DFT results

HSE predicts that Cu2GeS6Sb2 [C2, no. 5] has a calculated least direct gap of 1.04 eV.

r²SCAN+rVV10 gives HfLaO5Sb [P21/c, no. 14] a calculated least direct gap of 3.72 eV.

r²SCAN+U gives Mg2FeO2(BO3) [Pbam] a calculated least direct gap of 2.02 eV.

r²SCAN+U gives BaTmFe2O5 [Pmma] (remark: 4f levels left out) a calculated least direct gap of 1.46 eV.

r²SCAN predicts that BaLu2S4 [Pnma, no. 62] has a calculated least direct gap of 2.03 eV.

r²SCAN+rVV10 predicts that P2PtSY2 [Immm, no. 71] (nonmagnetic calculation) has a calculated least direct gap of 0.69 eV.

HSE gives Mn2SiTe4 [Pnma] a calculated least direct gap of 0.72 eV.

r²SCANh predicts that LiMg2MnN4 [Pmn21, no. 31] has a calculated least direct gap of 1.89 eV, a density of 2.98 g/cm³ and an energy above competing phases of 308 meV/atom.

HSE gives Cu4O4V [Immm, no. 71] a calculated least direct gap of 2.00 eV and a density of 5.71 g/cm³.

r²SCANh predicts that MgBeB4C4 [Cm] has a calculated least direct gap of 1.98 eV, a density of 2.40 g/cm³ and an energy above competing phases of 38 meV/atom.

r²SCAN+rVV10 gives gold(I) sulfide (Au2S) [Pn-3m, no. 224] (nonmagnetic calculation) a calculated least direct gap of 2.31 eV.

r²SCAN+rVV10 predicts that ErHOSe [P3m1, no. 156] (remark: 4f levels left out) has a calculated least direct gap of 2.21 eV.

HSE predicts that CaCuO2 [Cmmm, no. 65] has a calculated least direct gap of 3.38 eV, a density of 4.76 g/cm³ and an energy above competing phases of 56 meV/atom.

HSE gives In2SeTe [Cm, no. 8] a calculated least direct gap of 1.01 eV.

HSE gives Cs4LiInSn3 [Cc] a calculated least direct gap of 1.11 eV and a calculated band gap with spin-orbit coupling of 1.10 eV.

r²SCAN+U+rVV10 predicts that F6PtSTi [P-1, no. 2] has a calculated least direct gap of 0.39 eV.

HSE06+D3 predicts that CoHfS3 [P-3m1, no. 164] has a calculated least direct gap of 1.43 eV and a density of 5.43 g/cm³.

r²SCAN+rVV10 predicts that Ti2SnO6 [P-421m] has a calculated least direct gap of 2.22 eV.

r²SCAN gives Ag2F8Sr [P4/mcc, no. 124] a calculated least direct gap of 2.05 eV.

r²SCAN gives LaN5Sr3W [C2/c, no. 15] a calculated least direct gap of 1.62 eV.

r²SCAN gives As2K2Pt [Cmcm, no. 63] a calculated least direct gap of 0.44 eV.

Measurements on CdTe (F-43m) find a band gap of 1.44 eV (β, 300 K) and a band gap of 1.45 eV (cubic). HSE predicts that zinc-blende CdTe [F-43m] has a calculated least direct gap of 1.57 eV and a calculated band gap with spin-orbit coupling of 1.27 eV.

HSE gives CrMn2Te3 [Ibam, no. 72] a calculated least direct gap of 2.35 eV.

HSE predicts that Ca2Mg4NiS7 [R-3m, no. 166] has a calculated least direct gap of 2.96 eV.

HSE predicts that O5SbThY3 [Imm2, no. 44] has a calculated least direct gap of 0.21 eV.

r²SCAN+rVV10 predicts that HfO7RuTa [P2/c, no. 13] has a calculated least direct gap of 0.61 eV.

HSE predicts that Ca2Cu2Te3 [R-3m, no. 166] has a calculated least direct gap of 2.30 eV and a density of 5.27 g/cm³.

r²SCAN predicts that Ag2GeHfO5 [P4/nmm, no. 129] has a calculated least direct gap of 1.34 eV.

HSE gives BiFNiO2 [Cc, no. 9] a calculated least direct gap of 3.66 eV.

r²SCAN+rVV10 predicts that Ag4ZnS3 [Cc] has a calculated least direct gap of 0.76 eV.

HSE predicts that HgMoSe2 [P-6m2, no. 187] has a calculated least direct gap of 0.41 eV.

r²SCANh gives Ba3Sm4O9 [R3] (remark: 4f levels left out) a calculated least direct gap of 4.44 eV and a calculated band gap with spin-orbit coupling of 4.40 eV.